Calculated properties

Crystal  Symmetry  Case  Method  Result
TaSi2  P6222  V on Ta's site at the stacking fault on (0001), with a shift of 1/6[2-1-10]  r2SCAN meta-GGA  Bader charge of V (on the site nearest the fault plane) 0.92 e; distance from V to its nearest atom (on the site nearest the fault plane) 2.573 Å; Bader charge of V (far from the fault) 0.94 e; distance from V to its nearest atom (far from the fault) 2.542 Å; relaxation volume (far from the fault) -4.8 Å³
one V atom on a substrate-free InSe single layer with an isolated Se vacancy in the uppermost Se plane  -  where it lands from above  r²SCAN+rVV10  Bader charge of V 0.86 e; Hirshfeld moment of V 2.96 μB; net spin moment 3 μB; shortest V-Se distance 2.62 Å; shortest V-In distance 2.72 Å
1H-WS2 monolayer, free-standing, with one top-side S point vacancy and one V atom  -  where it lands from below  r²SCAN+rVV10  Bader charge of V 1.02 e; Hirshfeld moment of V 3.19 μB; net spin moment 5 μB; shortest V-S distance 2.31 Å; shortest V-W distance 2.86 Å
V adatom on a free-standing 1T-ZrS2 monolayer containing a single top-layer S vacancy  -  where it lands from below  r²SCAN+rVV10  Bader charge of V 0.83 e; shortest V-S distance 2.26 Å; shortest V-Zr distance 2.89 Å
Mo  Im-3m, no. 229  V substituting for Mo at the (112) coherent twin boundary  r2SCAN meta-GGA  Bader charge of V (on the site nearest the fault plane) 0.73 e; distance from V to its nearest atom (on the site nearest the fault plane) 2.693 Å; Bader charge of V (far from the fault) 0.74 e; distance from V to its nearest atom (far from the fault) 2.707 Å; relaxation volume (far from the fault) -2.4 Å³